Simulation summary

When the gas-phase electron-impact dissociative ionization CdH + e⁻ → H⁺ + Cd + 2e⁻ is calculated with CCSD(T)//ωB97X-D3(BJ) (remark: not checked against measurements), the 0 K thermochemical threshold energy is 14.26 eV. When PdBi in P63/mmc is calculated with DFT (PBEsol) (remark: not checked against measurements), the ρλ along the a axis at constant λ is 9.27 ×10⁻¹⁶ Ω m², the resistivity–mean free path product for transport along c, constant-λ approximation is 11.1 ×10⁻¹⁶ Ω m² and the directionally averaged resistivity–mean free path product, constant-λ approximation is 9.81 ×10⁻¹⁶ Ω m². We ran transition-state theory on r²SCAN+rVV10 on the reaction Mo(NtBu)2(NMe2)2 → C12H29MoN4* + H* (by C-H scission; Mo(NtBu)2(NMe2)2 = bis(tert-butylimido)bis(dimethylamido)molybdenum) on pristine Ru(0001) (10 Pa gas pressure, 1.57 nm² cell) (remark: this method missed its lab check on sticking probabilities; with estimated vibrations) and found that its activation energy for reaction out of the adsorbed state from the Arrhenius equation at 250 °C is 0.31 eV, its log10 of the attempt frequency for reaction from the adsorbed state in s⁻¹ at 250 °C is 14.0, its base-10 logarithm of the unimolecular rate constant from the adsorbed state in s⁻¹ at 250 °C is 11.0, its log10 of the backward rate constant (s⁻¹) at 250 °C is 3.3 and its log10 of the probability of reaction per gas-surface collision at 250 °C is 0.0. We ran B2GP-PLYP-D3(BJ)//ωB97X-D3(BJ) on polar dissociation of [InBr₃]2(g) into InBr₃⁺ and InBr₃⁻ by electron impact (remark: not checked against measurements) and found that its 0 K thermochemical threshold energy is 9.07 eV. We ran scalar-relativistic r²SCAN on an isolated pair of neutral Sb atoms (lowest electronic state found) and found that its E_HOMO at R = 0.8 Å is -3.13 eV, its E_HOMO at R = 0.9 Å is -2.57 eV, its E_HOMO at R = 1 Å is -2.82 eV, its E_HOMO at R = 1.1 Å is -3.28 eV, its E_HOMO at R = 1.2 Å is -3.73 eV and its E_HOMO at R = 1.3 Å is -4.10 eV. We ran ωB97X-D3(BJ) on SiBr₄ + SiCl₃ → SiBr₃ + SiBrCl₃ (abstraction, gas phase) and found that its distance between the newly bonded Si and Br atoms in the second product is 2.18 Å, its Si–Br Mayer bond order in the second product (new bond) is 1.25 and its Si Hirshfeld charge (product 2) is 0.32 e. We ran transition-state theory on r²SCAN+rVV10 on the reaction Hf(NMe2)4 → Hf(NMe2)3* + NMe2* (Hf(NMe2)4 = tetrakis(dimethylamido)hafnium) at a full inhibitor layer of acetic acid (bound by AcOH → C2H3O2* + ½ H2; 7.4 per nm²) on pristine W(110) (10 Pa gas pressure, 1.48 nm² cell) (remark: not checked against measurements; from a constrained structure, not a true saddle; the final products' energy is unknown; the inhibitors move aside, over an unknown barrier; with estimated vibrations) and found that its log10 of the net turnover frequency in s⁻¹ at 150 °C, neglecting competing reactions is -74.4, its log10 of the net turnover frequency in s⁻¹ at 250 °C, neglecting competing reactions is -61.5 and its log10 of the net turnover frequency in s⁻¹ at 350 °C, neglecting competing reactions is -52.8. When the reaction Ir(MeCp)(chd)* + O* → Ir(cyclo[C(CH2)CHCHCHCH])(chd)* + OH* on Ir(211) (chd: 1,3-cyclohexadiene) is calculated with optB88-vdW//rev-vdW-DF2 (remark: this method puts whole depositions too far uphill; a pose with a barely broken bond is lower), the ΔE_rxn (species adsorbed separately) is -0.74 eV.